[r2SCAN+D4] LiMoO₃Cl (P2₁/m, #11): magnetic moment = 0.00 μB per atom
[HSE06] BaAg2S2 (P-3m1): computed least direct gap = 1.96 eV
[r2SCAN (Freysoldt)] Sn-doped HfO₂ (polar phase, isolated dopant, Δμ(O) = −2 eV): depth of the first electron = 0.781 eV, optical depth of the first electron = 2.03 eV, correlation energy U = -0.317 eV, binding energy = 0.000 eV
[RPBE] CaY2SnC (P4/mmm), (001) surface: adsorption energy of N by RPBE = -1.33 eV
[HSE06 with charge correction, and PBE+U band edges corrected to HSE06] C–Si in Al18Ga18N36: level above the valence edge = 0.6360 eV
[PBE] Ag epilayer grown at 0.5 monolayers/s on a +2%-strained Ag(100) substrate held at 270 K: terrace barrier = 0.469 eV, descent barrier = 0.453 eV
[r²SCAN] UCo₂GeSi (I4mm, #107): formation energy = -0.51 eV per atom
[r2SCAN+rVV10] NiPdO₄ (P2/m, #10): volume = 10.4 Å³ per atom